| crystal | system | functional | bond length F-C [Å] | height above the adsorbate-free surface's top heavy atom [Å] |
|---|---|---|---|---|
| bare, unpassivated (101) surface of the anatase polymorph of TiO2 | F atom (bonded to C; one of 2 alike) of intact adsorbed CHF3, coverage 0.86 per nm² | r²SCAN+rVV10 | 1.33 | 2.8 |